With r2SCAN+D3(BJ), we obtain for NbW2S3TeSe2 (space group Cm) a density of states within about 0.4 eV of the Fermi level of 0.300 states/eV per atom and an energy of mixing from NbW2S3Te3 and NbW2S3Se3 in the Cm structure of 2.616 meV/atom.

With PBEsol, we obtain for the Hf5TaFe4 (101) surface (space group P4/mmm) (9.2 Å film) a work function of 4.0 eV.

With r2SCAN, we obtain for the Pd5Se (100) surface (space group C2/m) (11.5 Å film) a surface energy of 1.1 J/m².

Calculations on Ca(Sn)[0] (8-fold site) in CaMg4Sn3 (space group P4/mmm) (32-atom cell) with r2SCAN yield a density of states within about 0.4 eV of the Fermi level of 0.314 states/eV per atom.

With EAM (force field), we obtain for Co3PtPd2 (space group C2/m) a bulk modulus of 216 GPa.

Calculations on Br(O) in delafossite copper indium oxide (space group R-3m) (1 in 14) with MACE-MPA-0 (machine-learned potential) yield a substitution energy of 3.0 eV.

Calculations on a slab cut parallel to the (110) plane of MgTiCuIn (about 11 Å thick, with Sn for the outermost In) with HSEsol (remark: doubtful) yield a work function of 4.0 eV.

Calculations on O(i)[0] in Na2ZnO2 (space group P21/c) (40-atom cell, from the pure elements) with MS0 (remark: doubtful: it includes the strain energy of another functional's geometry) yield a defect formation energy of 0.1 eV.

With vdW-DF-C09, we obtain for Ca4ZnCdN4 (space group Cmmm) a shear modulus (Hill average) of 49.45 GPa, a Young's modulus (Hill average) of 125.0 GPa, a highest zone-centre vibration of the computed cell of 630.2 cm⁻¹, an energy of mixing from Ca2ZnN2 and Ca2CdN2 in the I4/mmm structure of 6.699 meV/atom, a Poisson's ratio (Hill average) of 0.264 and a longitudinal speed of sound in a polycrystal of 6.178 km/s.

Calculations on NbIrCuAl (space group F-43m) with BEEF-vdW yield a calculated gap between filled and empty levels of 0.027 eV.

With PBEsol, we obtain for the ordered Sn0.8Ge0.2Te (100) surface (space group I4) (4.9 Å film) a surface energy of 0.3 J/m².

With PBEsol, we obtain for YCuMoWO8 (space group P1) a volume of 13 Å³ per atom.